Simulation summary

HSE06 on r2SCAN geometries predicts that a Zn atom (bonded to 4 O; 3.66 Å from the defect) at an O vacancy (charge 0; the missing O was bonded to 3 In and 1 Ga; nearest metals In at 1.5 Å, In at 2.1 Å, Ga at 2.5 Å, In at 2.8 Å and Ga at 3.5 Å) in InGaZnO₄ (amorphous) (remark: such values missed their lab check; a learned potential made the glass) has a quadrupole coupling C_Q of ⁶⁷Zn of 17.7 MHz.

ωB97X-D3(BJ) gives the vapor-phase conversion of NbI₅ and AlCl₃ into NbClI₄ and AlCl₂I by exchange of ligands a Nb-I distance (reacting bond in the first reactant) of 2.60 Å, a Nb-I Mayer bond order (reacting bond in the first reactant) of 1.27, a Hirshfeld charge on the Nb in the first reactant of 0.46 e, a Al-Cl distance (reacting bond in the second reactant) of 2.07 Å, a Al-Cl Mayer bond order (reacting bond in the second reactant) of 1.27 and a Hirshfeld charge on the Al in the second reactant of 0.54 e.